First-principles data

A neutral Sr-on-Ta antisite in Ba3SrTa2O9 (P63/m) (30-atom cell) was studied in LAK, where its net magnetic moment of the simulation cell (spin only) equals 3 Bohr magnetons and its maximum site-projected spin moment equals 0.843 Bohr magnetons.

a (311)-oriented VMo surface (Fd-3m, cubic) (11.0 Å thick film) was studied in DFT-HSE06 (remark: doubtful: it includes the strain energy of another functional's geometry), where its E_surf equals 3.35 J m⁻².

Nb2Rh9Zn (P4/mmm, tetragonal) was studied in HSE03, where its N(E) within ~0.4 eV of E_F equals 0.577 states/eV per atom.

Se-site As (site 4 of 8) in Cd4HgZn3Se8 (P3m1, trigonal) (1 out of 24) was studied in DFT (LDA) (remark: doubtful), where its net magnetic moment of the simulation cell (spin only) equals 0.452 Bohr magnetons and its maximum site-projected spin moment equals 0.194 Bohr magnetons.

a (010)-oriented BiTaO4 surface (Cm, monoclinic) (7.9 Å thick film) was studied in DFT-PBEsol, where its E_surf equals 0.53 J m⁻².

A neutral Ir monovacancy in Ir2PdSi2 (P4/mbm, tetragonal) (relative to the pure elements, supercell of 40 atoms) was studied in PET-OMat-S (machine-learned potential), where its E_form equals 1.13 eV.

Within PET-OMat-S (machine-learned potential), a neutral Ni monovacancy in IrCo2Ni (I-4m2, tetragonal) (relative to the pure elements, supercell of 32 atoms) is found to have an E_form of 1.83 eV.

Within DFT-PBEsol, a (001)-oriented ZrFe4Si2 surface (P42/mnm, tetragonal) (7.3 Å thick film) is found to have a magnetization M of 0.85 μB per atom.

Within DFT-PBEsol, TaVB3 (Cmcm, orthorhombic) is found to have a bulk modulus B of 305 GPa.

Within r²SCAN+SOC, a neutral interstitial N atom in Sc2Pd2Pb (P4/mbm, tetragonal) (30-atom simulation cell) is found to have a N(E) within ~0.4 eV of E_F of 0.505 states/eV per atom.

PbGaF5 (C2/c, monoclinic) was studied in AM05 (remark: doubtful: it includes the strain energy of another functional's geometry), where its formation energy per atom equals -2.63 eV/atom.

A neutral Ge monovacancy in La2Mn2CGe2 (C2/m, monoclinic) (28-atom simulation cell) was studied in DFT-r2SCAN, where its average outward relaxation of the first-neighbor shell around the defect equals -0.074 Å and its largest atomic shift in the host crystal equals 0.344 Å.

Y2NiZn (Fm-3m, cubic) was studied in DFT (LDA), where its bulk modulus B equals 87 GPa.

A neutral Se vacancy (next to 1 Pb and 5 Sn) in PbSn4Se5 (C2/m) (30-atom cell, from the pure elements) was studied in PET-MAD-S 1.6 (machine-learned potential), where its E_form equals 1.98 eV.

Ti-site Ta (site 2 of 3) in Ti5In6 (C2/m, monoclinic) (1 out of 15) was studied in DFT-HSE06, where its ΔE_sub equals 1.05 eV.

Within Stillinger-Weber (force field), Hg5S2Te3 (I-4m2) is found to have an isotropic shear modulus μ (Hill approximation) of 16.33 GPa, a Young's modulus (Voigt–Reuss–Hill average) of 44.15 GPa, a stiffness matrix element C11 of 70.26 GPa, a stiffness matrix element C12 of 34.85 GPa, a stiffness matrix element C13 of 42.61 GPa and a stiffness matrix element C33 of 67.33 GPa.